{"compound": "gas-phase dissociative electron attachment e⁻ + Fe(CO)3(SMe2) → Fe(CO)3⁻ + Me2S", "method": "PBE0-D3(BJ)//ωB97X-D3(BJ)", "remark": "not checked against measurements; a ground state's spin is unsure", "thermochemical threshold energy at 0 K [eV]": -0.30}
{"compound": "Pca2₁ ZrO2 with 3.12% Sr on cation sites, compensated by vacancies on 1.56% of O sites", "system": "(111) epitaxial film, biaxial strain of +2%, alloy modelled by one Zr31SrO63 SQS, spatially uniform switching where the spacer layers turn polar and the polar layers turn into spacers", "method": "r2SCAN+rVV10", "remark": "this method missed its lab check; real films switch at far lower fields", "intrinsic coercive field from the path's steepest slope (forward) [MV/cm]": 5.8, "intrinsic coercive field from the path's steepest slope (backward) [MV/cm]": 6.0}
{"compound": "zinc-blende GaSb", "space_group": "F-43m", "method": "PBEsol (partly with r2SCAN force constants)", "remark": "the host's gap nearly or wholly closes in this functional", "highest phonon frequency [THz]": 6.89, "direction-averaged slow transverse sound speed [km/s]": 2.16, "direction-averaged fast transverse sound speed [km/s]": 2.46, "direction-averaged longitudinal sound speed [km/s]": 4.11}
{"compound": "adsorbed AlH(acac) on the molybdenum (110) surface", "system": "acac: acetylacetonate", "method": "rev-vdW-DF2", "remark": "this method missed its lab check; some starts fell apart, so it may be short-lived", "formation energy (against Al(s), CH4(g), H2O(g) and H2(g)) [eV]": 1.08}
{"compound": "amorphous SiBCN with 8 at.% H (Si28B24N54C8H10 model)", "system": "reaction Si-N + HF → Si-F + H-N of one molecule with one Si-N bond, single site selected for low ETS, d(Si–N) = 1.8 Å, attacked Si bonded to 3 N + 1 C, leaving N to 3 Si, ∠Si–N–Si = 100° and 107° from this bond", "method": "transition-state theory on r2SCAN+rVV10", "remark": "not checked against measurements; the glass is a bond-switching model; the attacked bond doesn't fully break; no tunnelling or back reaction", "log10 of the prefactor in s⁻¹ (including the zero-point term, 25 °C)": 12.1, "log10 of the prefactor in s⁻¹ (including the zero-point term, 400 °C)": 12.0, "log10 of the prefactor in s⁻¹ (including the zero-point term, 900 °C)": 12.0}
{"compound": "amorphous SiO2 with 4.1 OH/nm²", "system": "reaction O-[C5H13O2Si]* + Ru(EtCp)(dmpd) → O-Ru(EtCp)* + [C5H13O2Si]dmpd (Ru(EtCp)(dmpd) = (2,4-dimethylpentadienyl)(ethylcyclopentadienyl)ruthenium) at a full inhibitor layer of trimethoxy(propyl)silane (bound by Si(nPr)(OMe)3 + H* → SiC5H13O2* + CH4O; 2.8 per nm²), simulation cell cross-section 1.45 nm²", "method": "ωB97M-V//r2SCAN+rVV10", "remark": "not checked against measurements; a structure isn't fully relaxed; from a constrained structure, not a true saddle; one patch of a glass that a learned potential made; the slab has a lower form", "transition-state energy (relative to the separated reactants) [eV]": 4.81, "activation barrier (from the adsorbed state) [eV]": 5.56}
{"compound": "gaseous IrClBr⁻", "system": "triplet, anion of: bromochloroiridium", "method": "B2GP-PLYP-D3(BJ)//ωB97X-D3(BJ)", "remark": "the singlet is spin-contaminated, so the true gap is probably about twice this", "electronic energy of the singlet relative to the triplet [eV]": 0.43}
{"compound": "Σ99 (771)[1-10] symmetric tilt grain boundary in diamond-cubic Ge", "method": "DFT (r2SCAN)", "remark": "from thin grains and few k-points, so it can be tenths of an eV off; a lower structure may exist; may depend on the cell's size", "highest occupied level relative to the bulk valence band maximum [eV]": -0.05, "lowest empty level relative to the bulk conduction band minimum [eV]": -0.38}
{"compound": "hexagonal GaN", "system": "nitrogen interstitial paired with a nitrogen interstitial, charge-state-specific ground-state geometry", "method": "DD-r2SCAN", "remark": "not checked against measurements", "lowest principal value of the elastic dipole (positive if it expands the crystal) (charge +2, Fermi level at the valence band top) [eV]": 10.0, "middle principal value of the elastic dipole (positive if it expands the crystal) (charge +2, Fermi level at the valence band top) [eV]": 24.5, "highest principal value of the elastic dipole (positive if it expands the crystal) (charge +2, Fermi level at the valence band top) [eV]": 45.6}
{"compound": "polar orthorhombic (space group No. 29) ZrO2 co-substituted with Ga (6.25% of cation sites) and Sc (6.25% of cation sites) plus compensating O-site vacancies (3.12% of O sites)", "system": "stress-free, one Zr28Ga2Sc2O62 SQS, monodomain, 1 = long axis, 3 = polarization direction with fluorite as the nonpolar reference", "method": "hybrid DFT (HSE06)", "remark": "not checked against measurements; the polar phase is strongly distorted", "elastic constant C44 [GPa]": 59, "elastic constant C55 [GPa]": 43, "elastic constant C66 [GPa]": 72}
{"compound": "α-AlF3(01-12) with one added AlF3 unit", "system": "reaction Al(C2H5)2* + F* + Zn(C2H5)2(g) → Al(C2H5)3* + ZnF(C2H5)(g) at the added Al atom (originally bonded to 5 F), 1.92 nm² cell", "method": "ωB97M-V//r2SCAN+rVV10", "remark": "not checked against measurements; a state may be metastable", "reaction energy of the ligand's uptake [eV]": 1.69}
{"compound": "bare Ru(0001)", "system": "reaction Ru(C6H6)(chd) → C12H13Ru* + H* (by C-H scission; Ru(C6H6)(chd) = (benzene)(1,3-cyclohexadiene)ruthenium) at a full inhibitor layer of butanethiol (bound by BuSH → C4H9S* + ½ H2; 5.7 per nm²), 1.57 nm² cell, gas at 10 Pa", "method": "transition-state theory on optB88-vdW//r2SCAN+rVV10", "remark": "not checked against measurements; a surface atom is drawn up, over an unknown barrier; from a constrained structure, not a true saddle; the final products' energy is unknown; with estimated vibrations", "log10 of the net rate per site in s⁻¹, ignoring competing reactions (150 °C)": -75.5, "log10 of the net rate per site in s⁻¹, ignoring competing reactions (250 °C)": -61.3, "log10 of the net rate per site in s⁻¹, ignoring competing reactions (350 °C)": -51.6}